Computed values

Compound; Space group; System; Method; Result
CuIn8; I4/mmm; at 2 GPa; WC; electronic density of states near the Fermi level (within about 0.2 eV) 0.419 states/eV per atom
Sc2TeS; R-3m; cell parameters taken from Y2TeS; PBEsol+U; "electronic density of states near the Fermi level (within about 0.2 eV) 0.534 states/eV per atom; mean Fermi velocity ⟨v_F⟩ 2.376 10⁵ m/s"